Calculated properties

evGW0@r2SCAN run on CaZn3Se3Te [R3m] finished: calculated bandgap = 2.18 eV
PET-OMAD-S (machine-learned potential) run on Ca3Cu4In2 [C2/m] (remark: without LO-TO splitting) finished: top zone-centre optical mode = 208 1/cm